[r2SCAN with HSE06 band edges] orthorhombic ZnSiAsP in I212121, antisite As on the P sublattice (As_P), in the growth regime where the defect forms most readily: defect formation energy E^f for a mid-gap Fermi level = 0.03 eV
[r2SCAN with HSE06 band edges] cubic uranium trioxide (UO3) in Pm-3m, U-site vacancy (V_U), equilibrated with the crystal's decomposition phases (remark: The perfect crystal gains by a distortion that a defect or a carrier set off in another calculation, so it is probably unstable at 0 K, and these numbers are for the undistorted form): defect formation energy E^f for a mid-gap Fermi level = 6.33 eV